## Mg2Si2PSbAs2 (C2), (001)-plane biaxial strain: -3%
vdW-DF3-opt1 results
E_strained − E_unstrained: 14.57 meV per atom
direction-averaged in-plane stress σ_ip (positive for tension): -3.165 GPa

## zinc-blende GaN (F-43m), (110)-plane biaxial strain: +1%
BEEF-vdW results
E_strained − E_unstrained: 2.662 meV per atom
direction-averaged in-plane stress σ_ip (positive for tension): 3.661 GPa

## MgLaCu2 (Fm-3m), (111)-plane biaxial strain: +1.2%
HSE12s results
remark: doubtful
E_strained − E_unstrained: 0.541 meV per atom

## tetragonal BaTiO3 (P4mm), -1.6% biaxial strain in the (110) plane
SOGGA results
E_strained − E_unstrained: 6.563 meV per atom
direction-averaged in-plane stress σ_ip (positive for tension): -5.110 GPa

## TaNi5 (P-62m), -4.5% axial strain in the [0001] direction
EAM (force field) results
E_strained − E_unstrained: 15.28 meV per atom
uniaxial normal stress (compression negative): -8.594 GPa

## BeZn3Te4 (P-4m2), (100)-plane biaxial strain: -1.2%
SevenNet-l3i5 (machine-learned potential) results
E_strained − E_unstrained: 2.242 meV per atom
direction-averaged in-plane stress σ_ip (positive for tension): -1.073 GPa

## rhombohedral Sb2Te3 (R-3m), [11-20]–[0001] shear strain: +2.4%
rVV10 results
E_strained − E_unstrained: 1.645 meV per atom
τ: 0.636 GPa

## Ga5PAsSb3 (R3m), (10-10) plane strained biaxially by +1.6%, remaining dimensions unchanged
hybrid DFT (HSE06) results
E_strained − E_unstrained: 6.003 meV per atom
direction-averaged in-plane stress σ_ip (positive for tension): 2.263 GPa

## wurtzite ZnTe (P63mc), +1.5% axial strain in the [0001] direction
MACE-MPA-0 (machine-learned potential) results
E_strained − E_unstrained: 1.556 meV per atom
uniaxial normal stress (compression negative): 1.107 GPa

## chalcopyrite CdSiAs2, (100)-plane biaxial strain: +1%
DFT (r2SCAN) results
E_strained − E_unstrained: 1.470 meV per atom
direction-averaged in-plane stress σ_ip (positive for tension): 0.972 GPa

## BaHfV2O8 (P-3m1), (10-10)-plane biaxial strain: +2%
PET-MAD-S 1.6 (machine-learned potential) results
E_strained − E_unstrained: 4.180 meV per atom
direction-averaged in-plane stress σ_ip (positive for tension): 1.830 GPa

## AuGaTe2 (I-42d), +3.6% uniaxial strain along [110], other dimensions held
DFT-PBEsol results
E_strained − E_unstrained: 10.20 meV per atom
uniaxial normal stress (compression negative): 2.988 GPa

## MoW3O12 (Pm), +1.6% biaxial strain in the (001) plane, other dimensions held
hybrid DFT (HSE06) results
E_strained − E_unstrained: 8.043 meV per atom
direction-averaged in-plane stress σ_ip (positive for tension): 5.553 GPa

## InGa2Te2Se (Cm), (001) plane strained biaxially by +3%, remaining dimensions unchanged
r²SCAN+D3(BJ) results
E_strained − E_unstrained: 9.451 meV per atom
direction-averaged in-plane stress σ_ip (positive for tension): 1.503 GPa

## K2NiF4-type Ca2SiO4 (I4/mmm), (100)-plane biaxial strain: +3%
DFT (r2SCAN) results
E_strained − E_unstrained: 17.92 meV per atom
direction-averaged in-plane stress σ_ip (positive for tension): 8.848 GPa

## Y2O2Te (I4/mmm), +1.6% biaxial strain in the (110) plane
DFT-PBEsol results
E_strained − E_unstrained: 4.869 meV per atom
direction-averaged in-plane stress σ_ip (positive for tension): 2.675 GPa